tetragonal Ca₂MgNi₄Sb₃ (P4̄m2, No. 115), neutral V(Sb) center (5-fold site), pure-element reservoirs, 30-atom supercell / MACE-MPA-0 (machine-learned potential) / E_f: 2.6 eV
tetragonal Y₈AuGe₅ (I4̄, No. 82), neutral V(Y) center (next to 3 Ge), pure-element reservoirs, 28-atom supercell / r²SCAN+SOC (remark: doubtful: it includes the strain energy of another functional's geometry) / E_f: 3.1 eV
Ta3Nb2TiC6 (P-1), neutral Ti-on-Ta antisite (site 2 of 2), 24-atom cell, from the pure elements / PBEsol / E_f: -0.6 eV
orthorhombic Cs₂IrOCl₅ (Cmcm, No. 63), neutral Clᵢ center, pure-element reservoirs, 36-atom supercell / PBEsol / E_f: 0.1 eV
monoclinic In₇GaP₇Sb (Cm, No. 8), neutral Sb(P) center (site 5 of 7), pure-element reservoirs, 32-atom supercell / SG4 (remark: doubtful: it includes the strain energy of another functional's geometry) / E_f: 0.7 eV
tetragonal Fe₂PtAl₃ (P4/mmm, No. 123), neutral V(Al) center (14-fold site), pure-element reservoirs, 24-atom supercell / PET-OMat-S (machine-learned potential) / E_f: 3.6 eV
Y5Ni2Te (Fmmm), neutral Te interstitial, 32-atom cell, from the pure elements / HSE06 (remark: doubtful: it includes the strain energy of another functional's geometry) / E_f: -1.1 eV
trigonal RbCaVCl₆ (P312, No. 149), neutral Clᵢ center, pure-element reservoirs, 27-atom supercell / r2SCAN (remark: doubtful: the reference from which the result counts may be unsound) / E_f: -0.7 eV
monoclinic Sc₃In₂AlN₆ (Pm, No. 6), neutral V(N) center (site 2 of 6), pure-element reservoirs, 48-atom supercell / r2SCAN / E_f: 3.3 eV
tetragonal CoAl₂ (P4/mmm, No. 123), neutral Alᵢ center, supercell of 24 atoms, under aluminum-rich conditions / HSE06 (remark: doubtful: it includes the strain energy of another functional's geometry) / E_f: 1.4 eV
monoclinic Y₆Ge₂BiTe₃ (C2/m, No. 12), neutral V(Y) center (next to 3 Ge and 3 Te), pure-element reservoirs, 36-atom supercell / PBEsol (remark: doubtful: it relaxed to a cell whose proportions differ from the given one's by over 8%) / E_f: 4.3 eV
tetragonal MnPd₆In (P4/mmm, No. 123), neutral V(In) center, pure-element reservoirs, 32-atom supercell / SevenNet-0 (machine-learned potential) / E_f: 3.0 eV
La2YLuO6 (P21/c), neutral Lu-on-Y antisite, 40-atom cell, from the pure elements / r²SCAN+D3(BJ) / E_f: -0.1 eV
rhombohedral Ca₃GeN₃ (R3̄, No. 148), neutral V(Ca) center, pure-element reservoirs, 28-atom supercell / PBEsol / E_f: 3.5 eV
tetragonal Ba₂SrCa (P4mm, No. 99), neutral Ba(Sr) center, pure-element reservoirs, 32-atom supercell / PET-OMAD-S (machine-learned potential) / E_f: 0.0 eV
monoclinic Ga₂Al₄P₃Sb₃ (Pm, No. 6), neutral Al(Sb) center (next to 4 Al), pure-element reservoirs, 48-atom supercell / PBEsol (remark: doubtful) / E_f: 1.9 eV
tetragonal CuIn₂ (I4₁/acd, No. 142), neutral V(Cu) center, supercell of 24 atoms, under indium-rich conditions / r²SCAN+SOC (remark: doubtful: it includes the strain energy of another functional's geometry) / E_f: 0.2 eV
tetragonal MgSc₂RuC (P4/mmm, No. 123), neutral V(Sc) center, pure-element reservoirs, 30-atom supercell / HSE06 (remark: doubtful: it includes the strain energy of another functional's geometry) / E_f: 3.2 eV
tetragonal Ba₂AuGa₃Ge₄ (P4̄m2, No. 115), neutral V(Ga) center (4-fold site), pure-element reservoirs, 30-atom supercell / HSE06 (remark: doubtful: it includes the strain energy of another functional's geometry) / E_f: 0.2 eV
tetragonal Sr₂MnTe₂F₂ (P4̄m2, No. 115), neutral V(Sr) center, pure-element reservoirs, 28-atom supercell / r2SCAN / E_f: 6.0 eV
hexagonal MgLaSn (P6₃/mmc, No. 194), neutral Sn(Mg) center, pure-element reservoirs, 36-atom supercell / PET-MAD-S 1.6 (machine-learned potential) / E_f: -0.1 eV
orthorhombic Cs₂GeAs₂ (Ibam, No. 72), neutral V(Cs) center, pure-element reservoirs, 30-atom supercell / PET-OMat-S (machine-learned potential) / E_f: 1.4 eV
V3Pd4 (P6/mmm), neutral V vacancy, 28-atom cell, Pd-rich / SevenNet-0 (machine-learned potential) / E_f: 0.4 eV
orthorhombic CsNa₂H₂F (Immm, No. 71), neutral V(F) center, pure-element reservoirs, 30-atom supercell / LDA (remark: doubtful: it includes the strain energy of another functional's geometry) / E_f: 6.2 eV